potassium lithium gallium bromide KLiGa2Br8 (R-3, No. 148) by r²SCAN+rVV10 → enthalpy of formation -1.27 eV per atom
Sc3SbTe3 (I4132) by r²SCAN+rVV10 → K0 49 GPa
Mg-Au-In compound Mg3Au2In (P4/mmm, No. 123) by r²SCAN → ħω_p 8.10 eV, root mean square (RMS) electron velocity on the Fermi surface 12.8 ×10⁵ m/s, ρλ 10.1 ×10⁻¹⁶ Ω m², smallest intraband plasma frequency 8.00 eV, maximum plasma energy ħω_p 8.15 eV, figure of merit ρλ along the optimal transport axis 10.0 ×10⁻¹⁶ Ω m²
Sc6PdSn2 (P-62m) by r²SCAN → EFG Vzz (Pd) 16.6 ×10²¹ V/m², asymmetry parameter of the electric field gradient at Pd 0.00, Pd quadrupolar coupling constant CQ (absolute value) 264 MHz, highest nuclear quadrupole resonance frequency of palladium 79.3 MHz, EFG Vzz (Sn) 15.6 ×10²¹ V/m², asymmetry parameter of the electric field gradient at Sn 0.00
C13H13N3O (Pc, No. 7) by r²SCAN+rVV10 → hole effective mass at 7° from the a axis 11 m_e, effective mass of holes in the b direction 30 m_e
tantalum niobium carbide TaNbC (P3m1, No. 156) by r²SCAN → absorption cross section per unit volume of a small sphere in water from 400 to 700 nm 12 μm²/μm³, absorption cross section per unit volume of a small sphere in water from 700 to 1350 nm 4.9 μm²/μm³
Rb2NaAsO4 (P21/m) by r²SCAN → mean Bader effective charge QB of Rb 0.86 e, mean Bader effective charge QB of Na 0.88 e, mean Bader effective charge QB of As 2.74 e, mean Bader effective charge QB of O -1.34 e
thallium actinium niobium oxide TlAcNb2O7 (P4/mmm, No. 123) by r²SCAN shifted to the HSE06 gap → index of refraction at 589 nm for light polarized perpendicular to the c-axis 2.16, refractive index at 589 nm for light polarized along c 2.21